| Formula | Space group | System | Functional | Remark | Result |
|---|---|---|---|---|---|
| C₈H₂₀AuF₆N₄P | C2/m | external pressure of 3 GPa | rVV10 | doubtful | hole mass (harmonic mean over directions) 2.659 m_e |
| CdAg₂SiS₃Te | Cm | (001) in-plane biaxial strain of +2.4% | HLE17 | - | hole mass (harmonic mean over directions) 1.026 m_e |
| AlAuS₂ | P4₂/m | - | r²SCAN | - | hole mass (harmonic mean over directions) 0.899 m_e; shear modulus (Hill average) 7.81 GPa; Young's modulus (Hill average) 19.30 GPa; elastic constant C11 16.27 GPa; elastic constant C12 0.73 GPa |
| MgTe | R-3m | - | LDA | - | hole mass (harmonic mean over directions) 0.408 m_e; shear modulus (Hill average) 11.18 GPa; Young's modulus (Hill average) 29.21 GPa; elastic constant C11 58.16 GPa; elastic constant C12 31.61 GPa |